DFT results

Crystal  Symmetry  System  Method  Remark  Surface formation energy [J m-2]
Si1 Zr2(1 0 0)  I4/mmm, No. 139  9.7-Å-thick slab  PET-MAD-S 1.6 (machine-learned potential)  -  1.86
Ba1 Nb2 O8 Sn1(1 0 0)  C2/m, No. 12  4.5-Å-thick slab  vdW-DF3-opt2  doubtful: it includes the strain energy of another functional's geometry  1.52
Ba2 O4 Sc1(1 0 0)  I4/mmm, No. 139  6.2-Å-thick slab  HSE03  doubtful: it includes the strain energy of another functional's geometry  0.78
C4 Hf1 Nb2 Ta1(11-20)  R3m, No. 160  7.9-Å-thick slab  PBEsol  -  3.57
Ti3MoPt  Cmcm  (001) surface, 8.8 Å film  PBEsol  -  2.35
Ga1 Pd2 Y1(1 0 0)  Pnma, No. 62  7.3-Å-thick slab  SevenNet-l3i5 (machine-learned potential)  -  1.21
S2 Sb6 Te7(1 1 0)  C2/m, No. 12  8.2-Å-thick slab  PET-MAD-S 1.6+D3(BJ) (machine-learned potential)  -  0.35
Co4 Ge6 Sr1(0 0 1)  I-42m, No. 121  8.5-Å-thick slab  PBEsol  -  1.34
Fe2Pt4Pd3  C2/m  (001) surface, 15.4 Å film  PBEsol  -  2.29
CoPtNiSi3  R3m  (11-20) surface, 5.6 Å film  r²SCAN  doubtful: the cells may differ in a second way, such as a distortion that only some of them made, so their differences needn't come from the stated change  1.71
Hf1 Ni1 Si2(1 0 0)  P4/nmm, No. 129  11.0-Å-thick slab  HSE06  doubtful: it includes the strain energy of another functional's geometry  2.05
YCuO3  Pbcm  (010) surface, 12.1 Å film  PBEsol  -  1.13
Ga1 Ir1 Y1(0 0 1)  Pnma, No. 62  11.5-Å-thick slab  HSE03  doubtful: it includes the strain energy of another functional's geometry  1.55
Ag2SiTe3  Cmc21  (010) surface, 11.4 Å film  PET-OMat-S (machine-learned potential)  -  0.15
Co8 Ga1(0 0 1)  I4/mmm, No. 139  3.5-Å-thick slab  HISS  doubtful: it includes the strain energy of another functional's geometry  1.50
Rb2 Sn1 Te4 Zn2(0 1 0)  C2/m, No. 12  4.4-Å-thick slab  HSE06  -  0.19
Nb1 Ru2 Ta2 W1(1 0 0)  Cmmm, No. 65  8.9-Å-thick slab  r²SCAN  -  2.72
Hf1 O2(1 0 0)  C2/m, No. 12  10.3-Å-thick slab  LDA  doubtful: it includes the strain energy of another functional's geometry  1.30
Mg5 Zr4(1 1 0)  I4/mmm, No. 139  13.9-Å-thick slab  r2SCAN+SOC  doubtful: it includes the strain energy of another functional's geometry  1.89
Mg4Sc3Ag  P4/mmm  (110) surface, 12.3 Å film  r2SCAN+SOC  doubtful: it includes the strain energy of another functional's geometry  1.08
F4 Sr1 Zn1(0 0 1)  I41/a, No. 88  11.6-Å-thick slab  PBEsol  -  0.45
NaLaTiO4  P4/nmm  (100) surface, 7.5 Å film  MACE-MPA-0 (machine-learned potential)  -  0.79
SrO2  Cmcm  (100) surface, 5.2 Å film  LDA  doubtful: it includes the strain energy of another functional's geometry  0.53
Al3 Ge2 Mg3 Pd1(10-10)  P-62m, No. 189  11.7-Å-thick slab  HSE06  doubtful: it includes the strain energy of another functional's geometry  0.92